Computed values

Crystal	Symmetry	Case	Functional	Remark	Result
FeBi2TiO6	R3, no. 146	-	optPBE-vdW	-	cell volume per atom 13 A^3/atom
SnSeO	P31	+0.5% biaxial strain in the (0001) plane	B1WC	-	computed minimum direct energy gap 2.291 eV
CsKCd2As2	P3m1	-	r2SCAN	-	ρ_calc 4.236 g/cc; mean NN distance 2.944 Å; lattice parameter along the a axis 4.558 Å; lattice parameter c 11.91 Å; ⟨d⟩ from the Cd site to its 3 NNs 2.649 Å
Pb5Sn3O8	Cm, no. 8	-	MACE-MPA-0 (machine-learned potential)	without LO-TO splitting	highest Γ-point phonon frequency 441 cm⁻¹
PS2	C2/m	-	rev-vdW-DF2	-	mh* (harmonic average over directions) 0.338 m0
Ni2PtCoSi4	I4mm, no. 107	-	optB88-vdW	-	near-Fermi-level density of states (DOS, window half-width ≈ 0.2 eV) 0.367 states/eV per atom
IrV5	Cmmm, no. 65	external pressure of 4 GPa	r2SCAN	-	lattice parameter along the a axis 4.278 Å; unit-cell parameter b 12.46 Å; lattice parameter c 2.942 Å; ρ_calc 9.463 g/cc; mean NN distance 2.529 Å; minimum first-shell distance around Ir 2.588 Å
SnZrSe4	-	ultrathin sheet, both in-plane lattice constants changed by -1%	LDA	-	near-Fermi-level density of states (DOS, window half-width ≈ 0.2 eV) 0.218 states/eV per atom